Crystal & Symmetry & Case & Theory & Remark & Electron affinity χ [eV] \\
\hline
hexagonal CsVI$_{3}$(10$\bar{1}$0) surface & #194 & 6.9 Å thick film & r2SCAN+D3(BJ)-ATM & not the ground state & 2.2 \\